Simulation summary

Task: estimate the GGA-PBE result for monoclinic lead mercury telluride (Pb3Hg2Te5) (C2/m) (under biaxial strain of +1.2% in the (100) plane).
Answer: density of states N(E) averaged over approximately EF ± 0.2 eV 0.272 states/eV per atom

Task: estimate the MACE-MPA-0 (machine-learned potential) result for Zn2Ta2O7 (Fd-3m).
Answer: atomic volume 13 A^3/atom

Q: What does AM05 give for hexagonal tantalum chromium nitride (TaCrN2) (P-6)?
A: The calculated bandgap energy is 0.0 eV.

Task: estimate the LAK result for hexagonal germanium telluride (P63/mmc).
Answer: enthalpy of formation 0.2 eV per atom
Measurements on GeTe (R3m) find a formation enthalpy of -33.5 kJ/mol.

Task: estimate the PBE0@PBE result for Cd2ZnS3 (P3m1).
Answer: calculated lowest direct band-gap energy E_dir 2.966 eV

Q: What does LDA give for orthorhombic intermetallic Fe2PtNi (Pmmm) (under biaxial strain of +3% in the (001) plane)?
A: The density of states N(E) averaged over approximately EF ± 0.2 eV is 0.690 states/eV per atom, the mean magnitude of the group velocity on the Fermi surface is 3.795 10⁵ m/s, the degree of spin polarisation around EF is -42.21 %, the largest atomic spin magnetic moment is 2.655 Bohr magnetons and the E(ε) − E(0) is 27.97 meV/atom.

Task: estimate the MACE-MPA-0 (machine-learned potential) result for tetragonal lead strontium titanium oxide (PbSrTi2O6) (P4mm).
Answer: atomic volume 13 A^3/atom

Q: What does GGA-PBE give for orthorhombic titanium monosilicide (Cmmm) (under biaxial strain of +1.5% in the (001) plane)?
A: The a-axis lattice constant is 3.709 angstrom, the unit-cell parameter b is 4.251 angstrom, the c-axis length is 3.766 angstrom, the D_calc is 4.248 g/cm^3, the mean nearest-neighbor separation is 2.643 angstrom and the d_min(Si–first shell) is 2.643 angstrom.
In experiments on unstrained TiSi (orthorhombic, Pnma), the density is 4.34 g/cm³ (printed as specific gravity).

Q: What does PET-OMat-S (machine-learned potential) give for monoclinic hafnium zirconium titanium silicide (HfZrTi2Si4) (Pm) (under biaxial strain of +1% in the (001) plane, other dimensions fixed)?
A: The E(ε) − E(0) is 3.454 meV/atom and the average of the two in-plane principal stresses (tension taken as positive) is 3.317 GPa.

Task: estimate the LDA result for orthorhombic intermetallic CoAl2 (Cmmm) (pressurized to 5 GPa).
Answer: density of states N(E) averaged over approximately EF ± 0.2 eV 0.410 states/eV per atom

Q: What does GGA-PBEsol give for orthorhombic aluminum gallium nitride (AlGa2N3) (Cmc21) (+2.4% uniaxial strain parallel to [010]) (remark: without LO-TO splitting)?
A: The ω_max(Γ) is 692 1/cm.

Q: What does rev-vdW-DF2 give for Ge2SbAsSe5 (P3m1)?
A: The enthalpy of formation is -0.2 eV per atom.

Q: What does SCAN give for rhombohedral calcium aluminum zirconium oxide (CaAl2ZrO6) (R32)?
A: The calculated bandgap energy is 4.3 eV.

Task: estimate the revTPSS result for monoclinic cobalt palladium nickel germanide (Co2PdNiGe4) (Pm) (+2% uniaxial strain parallel to [010]).
Answer: density of states N(E) averaged over approximately EF ± 0.2 eV 0.270 states/eV per atom

Q: What does MACE-MPA-0 (machine-learned potential) give for trigonal Te2MoO9 (P-3m1)?
A: The bulk modulus K is 159 GPa.

Q: What does GGA-PBEsol give for monoclinic chromium bismuth molybdenum antimonide (CrBiMoSb3) (Pm) (+2.4% uniaxial strain parallel to [100])?
A: The total magnetic moment per atom is 0.6 μ_B/atom.